First-principles data

formula & symmetry & case & functional & remark & result \\
\hline
hydroxylated rutile-SnO2(110) carrying 4.7 terminal OH nm⁻² and 4.7 bridging OH nm⁻² & - & reaction O-H* + ZnEt2 → O-ZnEt* + C2H6 (first ligand exchange), periodic surface cell, 1.29 nm² & rev-vdW-DF2//r²SCAN+rVV10 & not checked against measurements; sensitive to the slab's thickness & energy of the separated products relative to the separated reactants -1.27 eV; reaction energy for the lowest-energy site found, between separated reactants and separated products -1.65 eV; product-complex energy relative to the separated reactants (products adsorbed, not yet desorbed) -1.50 eV; desorption energy of the gas-phase product 0.23 eV \\
Si-H bond of Si(SiH3)2(OH)-H, a cluster model of Si, cleaved in water by HF with H3O⁺ & - & extra explicit H2O: 3, etchant: 1 mol/L, preassociated, mechanism: associative & DLPNO-CCSD(T)/CBS//B3LYP-D4 plus ωB97M-V/SMD solvation & this method missed its lab check & ΔG of the reactant complex vs. separated reactants (25 °C) 25.8 kJ/mol; G(TS1) − ΣG(isolated reactants) at 25 °C (Si–F bond formation and 2 H transfers) 45.1 kJ/mol; Gibbs free energy change for forming the intermediate adduct from the separated reactants at 25 °C 15.7 kJ/mol; ΔG(TS2) vs. separated reactants (Si-H breaks, 2 H transfers, 25 °C) 74.6 kJ/mol; relative Gibbs energy of the post-reaction complex (25 °C, separated reactants as zero) -73.1 kJ/mol \\
cubic yttrium oxide & Ia-3, no. 206 & pair made of a Zr atom occupying an Y lattice site and a H interstitial defect (Zr_Y–H_i), -1 charge state, spin-1/2, at the Y site with 6 O neighbors at an average distance of 2.28 Å, near-C1 symmetry & PBEsol on HSE06 geometries & - & total spin-up minus spin-down population of the H atoms 0.00 electrons; total spin-up minus spin-down population of the O atoms 0.38 electrons; total spin-up minus spin-down population of the Y atoms 0.26 electrons; total spin-up minus spin-down population of the Zr atoms 0.36 electrons \\
reaction Si2H6* → 2 SiH3* on Co/Si-terminated CoSi(100) precovered with 3.4 CO per nm² & - & cell cross-section 1.17 nm^2 & RPBE//rev-vdW-DF2 & - & reverse barrier referenced to the products adsorbed separately 0.88 eV; transition-state level on the energy profile, with the gas-phase reactant as zero -0.65 eV \\
otherwise H-covered Si0.75Ge0.25(001)-2×1 & - & reaction Ge2H6(g) → GeH3* + GeH3* (dissociative adsorption) at the two atoms of one dimer (bare Si and bare Si), 2.41 nm² cell & r²SCAN+rVV10 & one random arrangement of the alloy; other bonds change too; the product isn't quite the equation's & zero-point correction to ΔE_rxn, from the separated reactants to the product -0.03 eV \\
pristine β-Si3N4(0001) & - & Si atom (bonded to 3 H and N; one of 3 alike) of intact adsorbed trisilylamine, at a coverage of 0.67/nm² & PBEsol ΔSCF on r²SCAN+rVV10 geometries & not checked against measurements; the surface is metastable, as it has a lower form; at best metastable, as a reacted form is lower & Si 2p3/2 core-electron binding energy shift (ΔCEBE) relative to Si attached to 3 H and N in an isolated SiH3(NSi2H6) molecule 0.43 eV \\
polar o-phase (Pca21) ZrO2 (001) film with 6 layers of metal ions and vacuum on both sides & - & polar axis ∥ c, 1×2 cell (53 Å²), per cell: 2 OH⁻ added on the (+) face, as many H⁺ on the (−) face, 2 mid-film Zr replaced by Sc, 1 O vacancy & one-shot HSE06 on r²SCAN+rVV10 orbitals and geometries & not checked against measurements; the doped film is only metastable; includes a lasting rearrangement of the host; includes a rearrangement of a face & Sc solution energy with bixbyite Sc2O3 as source and monoclinic ZrO2 as sink 0.116 eV per Sc \\
SiH2OCH(CH3)2* → SiHOCH(CH3)2* + H* on Si/Ti-terminated Ti5Si3(0001) & - & - & harmonic transition-state theory on r²SCAN+rVV10//rev-vdW-DF2 & the same calculation in rev-vdW-DF2 missed its lab check on barriers; run without spin, with rev-vdW-DF2's change with spin added; the program warned about an electronic state; the barrier may be too low, as DFT didn't follow the whole path & base-10 logarithm of the forward reaction rate constant in s⁻¹ at 200 °C 6.0; base-10 logarithm of the forward reaction rate constant in s⁻¹ at 300 °C 7.3; base-10 logarithm of the forward reaction rate constant in s⁻¹ at 400 °C 8.1; log₁₀(k_−1/s⁻¹), reverse step, per site with θ = 1 for each reacting adsorbate, T = 300 °C 0.2 \\
Cr/Al(111) (single adatom) & - & - & r²SCAN+rVV10 & - & shortest adatom–Al bond length at the saddle point of the hop with the lowest activation energy 2.61 Å; zTS − z_top(clean) for the lowest-barrier hop 2.03 Å; magnitude of the Hirshfeld atomic spin population N↑ − N↓ of the adatom at the easiest hop's saddle point 4.58 Bohr magnetons \\
dissociation of adsorbed N2O into adsorbed N2 and O on O-precovered Ir(111) (9.7 O atoms per nm²) & - & cell cross-section 1.03 nm^2 & RPBE//rev-vdW-DF2 & the layer rearranges into a higher form than its reference, and a lower one may exist; the search may have missed a lower arrangement of the layer; it binds differently on the clean surface & ETS(covered) − ETS(clean), both relative to the gas phase 1.20 eV \\
Ir/Re(0001) (single adatom) & - & - & RPBE & the same calculation in r2SCAN+rVV10 missed its lab check on barriers & adatom migration barrier for hopping in the most favorable direction 0.682 eV \\
clean Rh(111) & - & band of the rock of CH3 bonded to Al (mixed with the Al-C stretch of CH3 bonded to Al; 2 modes per cell) at the reacting site after the step AlMe3 → AlMe2* + Me*, supercell cross-section 1.0 nm² & DFT-PBEsol & not checked against measurements; the product may have lower forms & out-of-plane IR intensity per cell 1.5 km/mol \\
single Br_Al defect 5.7 Å beneath the Al-terminated NiAl(100) surface & - & - & r²SCAN+rVV10 on rescaled rev-vdW-DF2 geometries & the same calculation in rev-vdW-DF2 missed its lab check on pure metals; the clean slab may be magnetic & reaction energy for substituting Br for Al, consuming HBr(g) and yielding ½ H2(g) and Al(s) 5.10 eV \\
aqueous cleavage of the Si-O bond of SiF-O at a corner of the prism Si6O9, on the edge between its two triangles, whose other corners bear H (a cluster model of SiO2) by HF2⁻ & - & microsolvated by 3 extra waters, 1 mol/L etchant, associative route & ωB97M-V/SMD//B3LYP-D4 & this method missed its lab check & ΔG(TS4) vs. separated reactants (Si–O cleavage, 25 °C) 1.4 kJ/mol; relative Gibbs energy of the post-reaction complex (25 °C, separated reactants as zero) -26.6 kJ/mol \\
N_O with added F near the a-SiO2/a-InGaZnO4 interface & - & depth in a-InGaZnO4 = 6.5 Å, relative to interface 1 & DFT-HSE06 & one site in one model; one charge is only metastable; the glass itself may hold the carrier; includes a wider rearrangement of the stack; its depth differs with its charge; this method missed its lab check & defect level (+1/0) above EV of a-InGaZnO4 2.75 eV \\
a single Cr adatom at an A step (with a square microfacet) of Pt(111) & - & - & DFT-PBEsol & - & ΔE(terrace → step foot) -1.108 eV \\